{"compound": "intermediate of the gas-phase oxidative addition Ir(EtCp) + CH4 → IrH(EtCp)(CH3)", "system": "triplet spin state, new bonds formed and old bonds not yet broken", "method": "ωB97X-D3(BJ)", "C-H distance (bond that the reaction breaks) [Å]": 1.14, "C-H Mayer bond order (bond that the reaction breaks)": 0.84, "Ir-C distance (bond that the reaction forms) [Å]": 2.34, "Ir-C Mayer bond order (bond that the reaction forms)": 0.29, "Ir-H distance (bond that the reaction forms) [Å]": 1.99, "Ir-H Mayer bond order (bond that the reaction forms)": 0.18}
{"compound": "reactant complex of the gas-phase abstraction Ru(PhEt)(chd) + H → Ru(cyclo[CH2CHCHCHCHCH])(PhEt) + H2", "system": "doublet; PhEt: ethylbenzene, chd: 1,3-cyclohexadiene", "method": "ωB97X-D3(BJ)", "C-H distance (bond that the reaction breaks) [Å]": 1.10, "C-H Mayer bond order (bond that the reaction breaks)": 0.94, "H-H distance (bond that the reaction forms) [Å]": 2.55, "H-H Mayer bond order (bond that the reaction forms)": 0.00}
{"compound": "reactant complex of the gas-phase reaction Ru(C2H5)Cp(CO)2 + Si(O)(OSiH3)3 → Ru(CH3CH)Cp(CO)2 + Si(OH)(OSiH3)3", "system": "doublet; second reactant: a molecular model of a non-bridging oxygen, which is an Si-O radical; surface modeled: silica", "method": "ωB97X-D3(BJ)", "C-H distance (bond that the reaction breaks) [Å]": 1.10, "C-H Mayer bond order (bond that the reaction breaks)": 0.91, "O-H distance (bond that the reaction forms) [Å]": 2.33, "O-H Mayer bond order (bond that the reaction forms)": 0.00}
{"compound": "gas-phase reaction between Ga(CH3)3 and OH yielding Ga(CH2)(CH3)2 and H2O by abstraction", "method": "ωB97X-D3(BJ)", "C-H distance (reacting bond in the first reactant) [Å]": 1.10, "C-H Mayer bond order (reacting bond in the first reactant)": 0.95, "Hirshfeld charge on the Ga in the first reactant [e]": 0.52, "Hirshfeld charge on the C at the reaction site in the first reactant [e]": -0.29}
{"compound": "reactant complex of the gas-phase oxidative addition RhCp + CH4 → RhH(CH3)Cp", "system": "S = 1", "method": "ωB97X-D3(BJ)", "C-H distance (bond that the reaction breaks) [Å]": 1.12, "C-H Mayer bond order (bond that the reaction breaks)": 0.89, "Rh-C distance (bond that the reaction forms) [Å]": 2.43, "Rh-C Mayer bond order (bond that the reaction forms)": 0.24, "Rh-H distance (bond that the reaction forms) [Å]": 2.07, "Rh-H Mayer bond order (bond that the reaction forms)": 0.12}
{"compound": "the gas-phase abstraction Ir(MeCp)(cod) + OH → Ir(cyclo[CH2CH2CHCHCH2CHCHCH])(MeCp) + H2O", "system": "cod: 1,5-cyclooctadiene", "method": "ωB97X-D3(BJ)", "C-H distance (reacting bond in the first reactant) [Å]": 1.11, "C-H Mayer bond order (reacting bond in the first reactant)": 0.93, "Hirshfeld charge on the Ir in the first reactant [e]": 0.19, "Hirshfeld charge on the C at the reaction site in the first reactant [e]": -0.08}
{"compound": "gaseous CH2Cl", "system": "name: chloromethyl radical", "method": "ωB97X-D3(BJ)", "C-H distance (center to ligand) [Å]": 1.079, "C-Cl distance [Å]": 1.689, "Cl-C-H angle [degrees]": 118, "H-C-H angle [degrees]": 124}
{"compound": "prereaction complex for gas-phase formation of PtH(CH3)Cl2(CO) from PtCl2(CO) and CH4 by oxidative addition (OA)", "system": "multiplicity: singlet", "method": "ωB97X-D3(BJ)", "C-H distance (bond that the reaction breaks) [Å]": 1.12, "C-H Mayer bond order (bond that the reaction breaks)": 0.86, "Pt-C distance (bond that the reaction forms) [Å]": 2.40, "Pt-C Mayer bond order (bond that the reaction forms)": 0.24, "Pt-H distance (bond that the reaction forms) [Å]": 2.06, "Pt-H Mayer bond order (bond that the reaction forms)": 0.13}
{"compound": "the transition state of the gas-phase abstraction Ni(EtCp)2 + H → Ni(cyclo[C(CHCH3)CHCHCHCH])(EtCp) + H2", "system": "doublet path", "method": "ωB97X-D3(BJ)", "C-H distance (breaking bond) [Å]": 1.51, "C-H Mayer bond order (breaking bond)": 0.34, "H-H distance (forming bond) [Å]": 1.33, "H-H Mayer bond order (forming bond)": 0.23}
{"compound": "gaseous CH3CH(CH3)CHC(CH3)CH3", "method": "PBE0-D3(BJ)", "C-H distance [Å]": 1.09, "shortest C-C distance [Å]": 1.330, "longest C-C distance [Å]": 1.53}
{"compound": "oxidative addition RhCl(PF3)2(g) + CH4(g) → RhH(CH3)Cl(PF3)2(g)", "method": "ωB97X-D3(BJ)", "C-H distance (broken bond, in the product) [Å]": 2.58, "C-H Mayer bond order (broken bond, in the product)": 0.03, "Rh-C distance (new bond in the product) [Å]": 2.08, "Rh-C Mayer bond order (new bond in the product)": 0.90, "Rh-H distance (new bond in the product) [Å]": 1.50, "Rh-H Mayer bond order (new bond in the product)": 0.92}
{"compound": "gaseous CHBr2⁻", "system": "singlet, anion of: dibromomethyl radical", "method": "ωB97X-D3(BJ)", "C-H distance [Å]": 1.102, "C-Br distance (center to ligand) [Å]": 2.043, "Br-C-Br angle [degrees]": 105, "Br-C-H angle [degrees]": 97}